Simulation summary

| Crystal | Symmetry | Case | Theory | Remark | Result |
|---|---|---|---|---|---|
| Zr(NEtMe)4 adsorbed on a free monolayer of MoS2 | - | molecular adsorption, coverage 0.72 nm⁻² | RPBE-D3//r2SCAN+rVV10 | not checked against measurements | ΔE_ads (negative means binding) -1.02 eV |
| amorphous InGaZnO_x (In/Ga/Zn molar ratio 2/2/1) | - | O atom (bonded to 2 Ga and 1 Zn at 1.83 to 1.94 Å), pristine structure from quench run 6 | LAK on r2SCAN geometries | such values missed their lab check; a learned potential made the glass | ¹⁷O quadrupole coupling C_Q (eQV_zz/h) 5.24 MHz |
| Si32P4O74 model of phosphosilicate glass with one phosphorus atom per eight silicon atoms | - | reaction P-O + HCl → P-Cl + H-O of one molecule with one P-O bond, product structure for a typical bond of length 1.57 Å, where the P under attack has 4 O neighbors and the departing O has 1 P and 1 Si, at 122° to the bond | r2SCAN+rVV10 | the glass is a bond-switching model; other bonds change too | distance of the departing oxygen atom from the attacked phosphorus atom 2.60 angstrom; separation between the P under attack and the incoming molecule's Cl 1.99 angstrom; separation between the incoming molecule's Cl and the transferred H 3.49 angstrom; distance d(O–H) between the leaving and transferred atoms 0.96 angstrom |
| tetragonal (P42/nmc) ZrO2:Sr with Sr at a cation-site fraction of 3.12% and compensating V_O at an O-site fraction of 1.56% | - | εxx = εyy = +1% referred to the polar phase's (001) plane, this phase's own lowest-energy orientation, one SQS realization, Zr31SrO63 | HSE06 on r2SCAN+rVV10 geometries | the same calculation in r2SCAN+rVV10 missed its lab check; the tetragonal cell is distorted, and is tetragonal only on average | energy relative to the polar orthorhombic Pca2_1 film 24.2 meV per formula unit |
| gas-phase reaction Ge(NMe2)4 + NH3 → Ge(NH2)(NMe2)3 + HNMe2 | - | - | transition-state theory on PBE0-D3(BJ) | not checked against measurements; the barrier from the reactants' complex may be much higher | log10 of the pseudo-first-order rate constant in s⁻¹ at 100 Pa of co-reactant and 200 °C -10.1; log10 of the pseudo-first-order rate constant in s⁻¹ at 100 Pa of co-reactant and 300 °C -7.8; log10 of the pseudo-first-order rate constant in s⁻¹ at 100 Pa of co-reactant and 400 °C -6.2 |
| α-cristobalite SiO2(101) with 4.9 single silanols per nm² | - | band of the Si-O stretch of O bonded to Hf and Si (mixed with the antisymmetric Hf-O stretch of O bonded to Hf and Si; the lower in wavenumber of 2 such; one mode per cell) at the reacting site after the step Hf-O-H* + SiCl4 → Hf-O-SiCl3* + HCl (earlier: HfCl4 binds at O-H and loses Cl as HCl, then H2O replaces the grafted group's Cl with OH, releasing HCl (three times)), 1.6 nm² cell | r2SCAN+rVV10 | such values missed their lab check in r2SCAN+rVV10; the product may have lower forms | harmonic wavenumber 999 cm-1; vibrational wavenumber in the harmonic approximation with hydrogen exchanged for deuterium 999 cm-1 |
| rutile TiO2 with 2 La_Ti and 1 V_O per 8-f.u. cell | - | lowest-energy configuration found, (001) film under 0% biaxial strain, space group P1, ideal rutile axes with a ≤ b | r2SCAN+rVV10 | not checked against measurements; the rutile cell is partly reconstructed; undoped rutile TiO2 comes out much too soft; includes local shifts around the defects | average a-axis polar displacement of titanium atoms 0.028 angstrom; mean polar displacement Δ_Ti along b 0.021 angstrom; average Ti polar off-centering along c 0.057 angstrom; P_ion (formal charges) 8.8 μC/cm2 |
| O vacancy near the interface of SiO2 on the polar faces of GaN | - | 2.5 Å inside the a-SiO2 layer, measured from interface 1 with the Ga-face (0001) of GaN, site bonded to 2 Si atoms | HISS | one site in one model; a metastable level in HSE06; a lower state of another sort isn't counted; the defect moves or rebonds away from this site; a charge may be bound only by the small cell; the same calculation in HSE06 missed its lab check | ε(+2/+1) − E_VBM, GaN 2.94 eV |
| threefold-coordinated Ga atom with one dangling bond and three N neighbours, near the interface between Al2SiO5 and GaN(0001) | - | 0.9 Å into the GaN from interface 1, the Ga face, (0001), of GaN against Al2SiO5, total charge +1, reaction: Ga-H + H on an anion → bare Ga + H2 | HISS | one path at one site in one model; not checked against measurements | transition-state energy relative to an isolated neutral dangling bond, gas-phase H2 and a hole at the valence-band maximum of GaN -2.74 eV; final-state energy relative to the isolated neutral dangling bond, gas-phase H2 and a hole at the GaN VBM -2.96 eV |
| wurtzite GaN doped with 25% Sc on the cation sites | - | (0001)-oriented film at -2% epitaxial strain, biaxial, one Ga36Sc12N48 special quasirandom structure, uniform switching through the hexagonal layered (h-BN-type) phase | r2SCAN+rVV10 | not checked against measurements | barrier height for polarization switching 508.1 meV per formula unit; ΔE between final and initial polarization states, E_final − E_initial, with dopants kept on their original sites 1.7 meV per formula unit |
| cristobalite-like germanium diselenide | I-42d | Sn incorporated on the Ge sublattice, dopant-favourable growth limit, (Δμ_Sn, Δμ_Ge) = (-0.58, -0.15) eV with respect to the elements | r2SCAN+rVV10 with HSE06 band edges | not checked against measurements | formation energy E_f of the defect with charge +2 for a Fermi level at the top of the valence band 1.20 eV; formation energy E_f of the defect with charge 0 for a Fermi level at the top of the valence band 0.26 eV; formation energy E_f of the defect with charge -1 for a Fermi level at the top of the valence band 2.46 eV; formation energy E_f of the defect with charge -2 for a Fermi level at the top of the valence band 4.28 eV; E_form (EF at midgap) 0.26 eV |
| dissociation of adsorbed CO2 into CO* and O* on Al-terminated Al3Ti(110) | - | - | RPBE//rev-vdW-DF2 | not checked against measurements | reaction energy for separately adsorbed reactants and products -1.48 eV |